Computed values

crystal; symmetry; method; result
InNi2SbZr2; I-42d, no. 122; DFT (r2SCAN); "average Bader volume of Zr 15.2 Å3; average Bader volume of Ni 17.2 Å3; average Bader volume of In 23.1 Å3; average Bader volume of Sb 26.2 Å3"
CuIP4S3; Cmce, no. 64; r²SCAN+rVV10; "average Bader volume of Cu 14.7 Å3; average Bader volume of P 19.6 Å3; average Bader volume of S 28.0 Å3; average Bader volume of I 40.3 Å3"
AlMo6Si; Pm-3, no. 200; DFT (r2SCAN); "average Bader volume of Mo 16.0 Å3; average Bader volume of Al 8.0 Å3; average Bader volume of Si 14.9 Å3"
Cu2O3Si; Cmc21, no. 36; DFT (r2SCAN); "average Bader volume of Cu 13.1 Å3; average Bader volume of Si 2.8 Å3; average Bader volume of O 14.2 Å3"
In3Pt2SnSr2; Cm, no. 8; DFT (r2SCAN); "average Bader volume of Sr 19.5 Å3; average Bader volume of Pt 27.8 Å3; average Bader volume of In 25.2 Å3; average Bader volume of Sn 26.9 Å3"
Ir3Y5; P4/ncc, no. 130; DFT (r2SCAN); "average Bader volume of Y 16.6 Å3; average Bader volume of Ir 35.3 Å3"
AsC2Hf4Sb; P-6m2, no. 187; DFT (r2SCAN); "average Bader volume of Hf 13.0 Å3; average Bader volume of C 14.9 Å3; average Bader volume of Sb 27.8 Å3; average Bader volume of As 22.9 Å3"
Ba2Mn2NP2; C2/m, no. 12; DFT (r2SCAN); "average Bader volume of Ba 25.8 Å3; average Bader volume of Mn 12.6 Å3; average Bader volume of P 28.6 Å3; average Bader volume of N 15.4 Å3"
Co4FeNi8; C2/m, no. 12; DFT (r2SCAN); "average Bader volume of Fe 10.1 Å3; average Bader volume of Co 10.5 Å3; average Bader volume of Ni 10.8 Å3"
CuIr2Rh; C2/m, no. 12; DFT (r2SCAN); "average Bader volume of Rh 13.7 Å3; average Bader volume of Ir 15.2 Å3; average Bader volume of Cu 10.1 Å3"
CaNpPdSe3; P21/m, no. 11; DFT (r2SCAN); "average Bader volume of Ca 14.2 Å3; average Bader volume of Pd 19.6 Å3; average Bader volume of Np 20.7 Å3; average Bader volume of Se 31.5 Å3"
Ag3CuF8; C222, no. 21; r²SCAN+U; "average Bader volume of Ag 16.5 Å3; average Bader volume of Cu 9.2 Å3; average Bader volume of F 15.3 Å3"
RhGaGe2; Cmcm; DFT (r2SCAN); "average Bader volume of Rh 17.9 Å3; average Bader volume of Ga 14.9 Å3; average Bader volume of Ge 16.5 Å3"
C4K3N4O2Tc; P-1, no. 2; DFT (r2SCAN); "average Bader volume of K 21.2 Å3; average Bader volume of Tc 10.9 Å3; average Bader volume of C 12.5 Å3; average Bader volume of O 17.4 Å3; average Bader volume of N 24.4 Å3"
CaLa2In3Te6; C2/m; r²SCAN+rVV10; "average Bader volume of Ca 15.2 Å3; average Bader volume of La 23.8 Å3; average Bader volume of In 27.7 Å3; average Bader volume of Te 44.7 Å3"
MgGa2; P6/mmm; DFT (r2SCAN); "average Bader volume of Mg 6.7 Å3; average Bader volume of Ga 23.7 Å3"